compound & symmetry & method & result \\
\hline
SrPdAu & Imma & r2SCAN & ΔEf -0.71 eV atom⁻¹ \\
FePtCu & P21/m & r2SCAN + SOC & magnetocrystalline anisotropy constant 3.37 MJ/m³; E_MCA 0.83 meV per magnetic atom; μ₀H_a 8.4 T; κ (magnetic hardness) 2.04; theoretical (BH)_max 203 kJ/m³; spin magnetisation 1.01 T \\
Y3NbAl8 & R3m & r2SCAN & Fermi-level density of states 0.39 per eV per atom \\
Ta6MnIn & Pm-3 & r2SCAN & B0 179 GPa \\
ScPtAlSi & Cmc21 & r2SCAN & interband imaginary permittivity ε″ at 3 eV 15; interband imaginary permittivity ε″ at 5 eV 9.3 \\
CaB12 & Fm-3m & r2SCAN & Ca-site Vzz 0.00 ×10²¹ V/m²; B-site Vzz 1.34 ×10²¹ V/m²; asymmetry parameter η of the B EFG tensor 0.83; magnitude of CQ(B) 1.31 MHz; highest nuclear quadrupole resonance frequency of boron 0.727 MHz \\
HfNiPt & P4/nmm & r2SCAN & average atomic basin volume of hafnium from Bader analysis 12.9 Å³; average atomic basin volume of nickel from Bader analysis 12.3 Å³; average atomic basin volume of platinum from Bader analysis 22.9 Å³ \\
Mn6CoIr & Cmmm & r2SCAN & cobalt site moment 1.67 μB; iridium site moment 0.27 μB \\
C7H15N3O5 & P21 & r2SCAN+rVV10 & distance to the convex hull 109 meV per atom; cohesive energy per atom 4.45 eV atom⁻¹; ρ_calc 1.54 g/cm^3 \\
Ba2Zn7In & P-4m2 & r2SCAN & CIE L* 84; CIE 1976 a* coordinate -1; yellowness (b*) 11; C*ab 11 \\
K4Ag3O6 & C2/m & r2SCAN & mean atoms-in-molecules (AIM) charge on K 0.84 e; mean atoms-in-molecules (AIM) charge on Ag 0.94 e; mean atoms-in-molecules (AIM) charge on O -1.03 e \\
CuAl(SO4)2 & C2/m & r2SCAN & mean atomic volume 12.5 Å³/atom \\
Sc10Si3Sb3 & P-62m & r2SCAN & average atomic basin volume of scandium from Bader analysis 13.8 Å³; average atomic basin volume of silicon from Bader analysis 32.1 Å³; average atomic basin volume of antimony from Bader analysis 35.1 Å³ \\
CsFeInH6 & P312 & r2SCAN & average atomic basin volume of cesium from Bader analysis 39.9 Å³; average atomic basin volume of iron from Bader analysis 11.1 Å³; average atomic basin volume of indium from Bader analysis 18.2 Å³; average atomic basin volume of hydrogen from Bader analysis 8.2 Å³ \\
La8InAl2 & Immm & r2SCAN & mean atomic volume 32.0 Å³/atom \\
Sr4PtAu & P4/mmm & r2SCAN & unscreened Drude ħω_p 3.06 eV; first (lowest) plasmon energy 9.74 eV; plasmonic quality factor −ε1/ε2 at 633 nm 0.88; solar absorptance at zero transmittance 40 %; light transmittance τv of a 10 nm layer 48 %; width of the hyperbolic frequency range 0.00 eV \\